Simulation summary

near-interface Si dangling bond with three O back-bonds at SiO₂/Si(111), 4.8 Å into the amorphous SiO2 from interface 2, total charge 0, reaction: Si• + H2 → Si-H + H by DFT-r2SCAN (remark: one path at one site in one model; the same calculation in HSE06 missed its lab check) -> energy barrier from the initial state to the transition state 0.35 eV, reverse activation energy 0.15 eV, reaction energy (negative = exothermic) 0.20 eV
trivalent silicon center bonded to one Si and two O atoms near the interface in SiO₂-covered Si₀.₇₅Ge₀.₂₅(110) strained to match Si, 1.4 Å into the amorphous SiO2 from interface 1, total charge 0, reaction: Si• + H2 → Si-H + H by r2SCAN+rVV10 (remark: one path at one site in one model; the released atom ends up bonded, not free; the same calculation in HSE06 missed its lab check) -> energy barrier from the initial state to the transition state 0.85 eV, reverse activation energy 0.83 eV, reaction energy (negative = exothermic) 0.02 eV
vacant O site near the interface of SiO₂ on 4H-SiC (0001) and (000-1), 0.4 Å into the amorphous SiO2 from interface 2, the C face, (000-1), of 4H-SiC against SiO2, total charge +1, reaction: among the atoms of Si-H-C, a step that breaks C-H and forms C-Si and O-H by HISS (remark: one path at one site in one model; a more direct path may be much lower; not checked against measurements) -> energy barrier from the initial state to the transition state 1.98 eV
O vacancy near the interface of HfO₂/SiO₂ on Si(001), 2.6 Å into the amorphous SiO2 from interface 1, the upper (001) face of Si against SiO2, total charge 0, reaction: among the atoms of Si-Si + HF, a step that breaks F-H and forms Hf-O, O-Hf, Si-H and Si-F by DFT-HSE06 (remark: one path at one site in one model; a more direct path may be much lower; the reactants have a lower arrangement; not checked against measurements) -> energy barrier from the initial state to the transition state 0.79 eV
O vacancy near the amorphous SiO₂/amorphous InGaZnO₄ interface, 5.9 Å into the amorphous SiO2 from interface 2, total charge +1, reaction: Si-H-Si → Si-Si + H on a nearby anion by DFT-r2SCAN (remark: one path at one site in one model; not checked against measurements) -> energy barrier from the initial state to the transition state 2.23 eV, reverse activation energy 1.82 eV, reaction energy (negative = exothermic) 0.41 eV